Calculated properties

| Formula | Space group | Functional | Remark | Result | experimental value |
|---|---|---|---|---|---|
| VSi19CN29H10 | P1 | r2SCAN meta-GGA | - | theoretical band gap 0.50 eV | - |
| LaGeO2(PO4) | P2/c | r2SCAN+rVV10 | - | density 5.18 g/cm³; energy above competing phases 134 meV/atom; cohesive energy 5.95 eV/atom | - |
| Cs2Na2Tc2O3(PO4)2 | R32 | HSE06 hybrid DFT | - | theoretical band gap 2.99 eV | - |
| LiTaNb2N4 | Pnnm | r2SCAN meta-GGA | - | volume 10.1 Å³/atom | - |
| BiCoGeO5 | Pm | r2SCAN+U+rVV10 | - | formation energy -1.42 eV/atom | - |
| InSb-I | - | r2SCAN+rVV10 | - | formation energy -0.20 eV/atom | formation enthalpy -30.5 kJ/mol (zincblende, 300 K) |
| Ti3TaC | C2/m | r2SCAN meta-GGA | - | magnetic moment 0.00 μB/atom | - |
| Y6O8(O2) | C2/m | r2SCAN meta-GGA | - | formation energy -3.60 eV/atom | - |
| SmIn5Al6O18 | Pmc2_1 | HSE06 hybrid DFT | - | density 6.59 g/cm³; energy above competing phases 60 meV/atom | - |
| ReIr2 | I4_1/amd | r2SCAN meta-GGA | - | density 22.06 g/cm³; energy above competing phases 87 meV/atom; cohesive energy 7.43 eV/atom; states at Fermi level 0.69 per eV per atom | - |
| V4CrRh | P6_3/mmc | r2SCAN meta-GGA | - | volume 13.2 Å³/atom | - |
| Fe3Ga5O12 | R3 | r2SCAN meta-GGA | - | bulk modulus 226 GPa | - |
| Sr2ZnGeS5 | Pbca | r2SCAN+rVV10 | - | theoretical least direct gap 2.67 eV | - |
| Ti4Ru3Cu3 | P2_1/m | r2SCAN meta-GGA | - | formation energy -0.54 eV/atom | - |
| Ag2Zn2SiO5 | P2_1 | r2SCAN meta-GGA | - | magnetic moment 0.00 μB/atom | - |
| Sr3Sc3Sb4 | C2/m | r2SCAN meta-GGA | the magnetic order is undecided | largest atomic moment 0.39 μB; magnetisation 0.00 T; size of the spin polarisation at Fermi level 0.00 %; lead of parallel spins over the best other order -1 meV per magnetic atom | - |